HSE06 predicts that monoclinic NaLu2NbO6 (#7) has a formation energy of -3.1 eV per atom.
r²SCAN gives tetragonal Gd2Pd2Bi (#127) a formation energy of -0.9 eV per atom.
r²SCAN predicts that monoclinic LiInSi2O6 (#9) has a formation energy of -2.5 eV per atom.
r2SCAN+rVV10 gives Ca(OH)Cl (P63mc) a formation energy of -2.4 eV per atom.
r2SCAN+rVV10 gives trigonal Li2Sr2C6Se3 (#164) a formation energy of -1.0 eV per atom.
r²SCAN predicts that tetragonal TiFeCo2P2 (#122) has a formation energy of -0.6 eV per atom.
GGA-PBE gives triclinic KMn2F7 (#2) a formation energy of -2.6 eV per atom.
r²SCAN gives tetragonal K4Ag2O (#139) a formation energy of -0.4 eV per atom.
r²SCAN predicts that tetragonal GdPt2Si2 (#129) has a formation energy of -1.2 eV per atom.
r2SCAN+rVV10 predicts that monoclinic InIr2Te4 (#12) has a formation energy of -0.2 eV per atom.
r2SCAN+rVV10 predicts that monoclinic K2NbCl4F2 (#12) has a formation energy of -2.4 eV per atom.
r²SCAN predicts that cubic La3BeO (#221) has a formation energy of -1.1 eV per atom.
HSE06 gives MgS2O7 (P1) a formation energy of -1.7 eV per atom.
r²SCAN predicts that trigonal Zr2Cd4O (#164) has a formation energy of -0.8 eV per atom.
r²SCAN predicts that trigonal CdScZrF9 (#156) has a formation energy of -3.7 eV per atom.
GGA-PBE predicts that monoclinic LiNiFeF6 (#12) has a formation energy of -2.2 eV per atom.
r²SCAN gives orthorhombic Cs2NiAs2 (#72) a formation energy of -0.4 eV per atom.
r2SCAN+U gives NaCrO3 (Pnma) a formation energy of -1.8 eV per atom.
r²SCAN gives hexagonal YSF (#186) a formation energy of -3.3 eV per atom.
r2SCAN+U gives monoclinic Ca7Fe2O9 (#8) a formation energy of -2.9 eV per atom.
r²SCAN predicts that trigonal NaEuYF6 (#143) has a formation energy of -4.0 eV per atom.
r2SCAN+rVV10 predicts that orthorhombic Ag2MnTe2 (#72) has a formation energy of -0.2 eV per atom.
r²SCAN predicts that Mn2FeSi (I-4m2) has a formation energy of -0.2 eV per atom.
LDA gives tetragonal UPS (#129) a formation energy of -1.2 eV per atom.
GGA-PBE predicts that cubic LiIn (#227) has a formation energy of -0.3 eV per atom.
r²SCAN gives monoclinic Na6Si2O7 (#5) a formation energy of -2.3 eV per atom. In the lab, Na6Si2O7 (phase not stated) shows a formation enthalpy of -3632 kJ/mol (298 K).
vdW-DF3-opt2 gives KAgO (Cmme) a formation energy of -0.8 eV per atom.
r²SCAN gives orthorhombic HfH2 (#62) a formation energy of -0.4 eV per atom. In the lab, HfH2 (I4/mmm) shows a formation enthalpy of -133 kJ/mol (298 K).
r2SCAN+rVV10 gives trigonal Cs2Cd6Te7 (#147) a formation energy of -0.7 eV per atom.
r²SCAN gives tetragonal LaOs2B2 (#139) a formation energy of -0.4 eV per atom.
r²SCAN predicts that full-Heusler TmNi2Sn (without spin polarization) has a formation energy of -0.5 eV per atom.
r²SCAN predicts that W3CrB2 (Fmm2) has a formation energy of -0.2 eV per atom.